Compound	Space group	System	Method	Formation energy from the elements [eV/atom]
Cd2ZnS3	C2	-	PBEsol	-0.70
ZrSnSe4	P2/m	sheet, 1 layer	PBE+D3(BJ)	-0.69
Sc2InAlO6	R3, #146	-	PBE	-2.84
HfNbN2	C2/m, #12	-	PET-MAD-S 1.6 (machine-learned potential)	-1.65